amorphous In-Ga-Zn oxide (In:Ga:Zn = 2:3:1), O atom (neighbours Ga at 1.98 Å (which has 4 O), In at 2.16 Å (6 O), In at 2.33 Å (5 O), In at 2.56 Å (6 O); 2.78 Å from the defect) at interstitial H (charge -1; as H on metal; nearest metals Ga at 1.7 Å, In at 2.2 Å, Ga at 2.8 Å, Zn at 2.9 Å and In at 3.0 Å) by LAK on r2SCAN geometries (remark: such values missed their lab check; a learned potential made the glass; usually not the lowest form at this charge; includes a lasting rearrangement of the glass) → ¹⁷O quadrupolar coupling constant C_Q 2.67 MHz, electric field gradient asymmetry parameter 0.68
the reaction Al(CH3)3* → Al(CH3)2* + CH3* on Al-terminated RuAl(100) precovered with 1.9 PF3 per nm², 1.07 nm² cell by harmonic transition-state theory on rev-vdW-DF2 (remark: this method missed its lab check on clean surfaces' barriers) → log10 of the reverse rate coefficient in s⁻¹ per surface site at 300 °C, for unit coverages of the reacting species 9.0, log10 of the reactive sticking coefficient at 300 °C, neglecting site blocking by the layer 0.0
N on O's site near the interface of SiO2 on Si(001), 1.3 Å into the amorphous SiO2 from interface 2, at a site bonded to 2 Si by DFT-HSE06 (remark: one site in one model; one charge is only metastable; includes a wider rearrangement of the stack; this method missed its lab check) → (0/-1) charge transition level above the VBM of amorphous SiO2 3.58 eV, depth of the (0/-1) defect level below the conduction band edge of amorphous SiO2 3.89 eV
hydroxylated (111)-oriented slab of bixbyite In2O3 with 3.4 bridged OH groups per nm², Cl atom (bonded to 2 In of the surface) of reacted SiMe3Cl (split into C3H9Si (on O) and Cl (on In)), surface coverage 0.56 nm⁻² by r2SCAN ΔSCF on r2SCAN+rVV10 geometries (remark: not checked against measurements; other products may be lower) → core-level shift (CLS) of Cl 2p3/2 with respect to Cl bound to Si in the free chlorotrimethylsilane molecule -2.96 eV, initial-state part of the Cl 2p3/2 shift (relative to Cl bonded to Si in gaseous SiMe3Cl) -1.09 eV, final-state (screening) part of the Cl 2p3/2 shift (relative to Cl bonded to Si in gaseous SiMe3Cl) -1.87 eV
bare Si(001) slab with the (2×1) reconstruction, band of the rock of SnH2 bonded to Ge (mixed with the torsion of SnH2 bonded to Ge; one mode per cell) at the reacting site after the step SnH4(g) → SnH3* + H* (at neighbouring atoms of two dimers in one row (bare Si and bare Ge)), 2.4 nm² surface cell by rev-vdW-DF2 (remark: not checked against measurements; the product may have lower forms) → absolute IR intensity A per cell (E-field perpendicular to the surface) 0.0 km/mol
glassy HfSiO4, reaction Hf-O + HBr → Hf-Br + H-O of one molecule with one Hf-O bond, one bond selected for low E_product, r = 1.95 Å, θ(Hf–O–Hf) = 107°, nearest neighbors of attacked Hf: 6 O, of leaving O: 2 Hf by rev-vdW-DF2 on r2SCAN+rVV10 geometries (remark: the same calculation in r2SCAN+rVV10 missed its lab check on reaction energies; a learned potential made the glass; other bonds change too; the search is unsure in glasses with a metal; the molecule splits at another bond first; the attacked bond doesn't fully break) → net reaction energy E_rxn (reference: molecule in vacuum and empty glass matrix, negative values favorable) -1.06 eV
cadmium(II) selenide [P6_3mc], wurtzite phase, under uniaxial tensile stress in the [0001] direction by DFT-r2SCAN (remark: not checked against measurements) → critical engineering strain ε_c at peak tensile stress 16.5 %
Si2N2O [Cmc21], sinoite structure, axes c < b < a, in shear on (001) along [110], other stresses relaxed by DFT-r2SCAN (remark: not checked against measurements) → engineering shear strain γ at the ideal shear strength 28 %
OH-terminated SiO2(101) (α-cristobalite, single silanols, 4.9 OH nm⁻²), etch step (*O)Si(CH3)3 + HF(g) + H2O(g) → *OH + H2O(g) + SiF(CH3)3(g) (HF breaking the last Si-O back bond, with H2O as the proton's relay), cell area 1.63 nm² by HSE06-D3(BJ)//r2SCAN+rVV10 (remark: r2SCAN+rVV10 missed its lab check on barriers) → energy barrier from the adsorbed reactants to the transition state 1.66 eV, TS energy relative to isolated reactants 0.29 eV, E_a,rev (from adsorbed products) 1.48 eV
grain boundary diffusion of C along the Σ3(112)[1-10] symmetric tilt boundary of fcc Cu by DFT-PBEsol (remark: the same calculation in r2SCAN missed its lab check) → Q along [1-10] (formation + migration) 0.59 eV, Q along [11-1] (formation + migration) 1.39 eV, change in diffusion activation energy from bulk to boundary (direction of lowest activation energy) -0.60 eV, lowest grain-boundary diffusion activation energy relative to bulk, including the segregation energy -1.22 eV
reaction Al(hfac)I2* → AlI2* + hfac* on Al/Cu-terminated η2-CuAl(001) (axes b < c < a), hfac: hexafluoroacetylacetonate by harmonic transition-state theory on RPBE//rev-vdW-DF2 (remark: DFT didn't follow the whole path) → decadic logarithm of the forward rate coefficient in s⁻¹ at 200 °C 9.5, decadic logarithm of the forward rate coefficient in s⁻¹ at 300 °C 10.2, decadic logarithm of the forward rate coefficient in s⁻¹ at 400 °C 10.7, log10 of the reverse rate coefficient in s⁻¹ per surface site at 300 °C, for unit coverages of the reacting species 8.3, log10 of the reactive uptake coefficient per gas-surface collision at T = 300 °C -2.3
cobalt metal [P6_3/mmc], free-standing (0001) slab, 3.96 nm thick,, 20-layer slab at 300 K, current in the [11-20] direction by r2SCAN on rescaled PBEsol geometries (remark: not checked against measurements) → ballistic-limit G/W 53.5 G₀/nm, conductance per unit cross-section in the ballistic limit 1.04 ×10¹⁵ S/m², ballistic G/A as a fraction of the bulk value 0.977, bulk-normalized conductivity (CRTA, same τ as bulk) 1.01, percentage of ballistic conductance carried by majority-spin electrons 53 %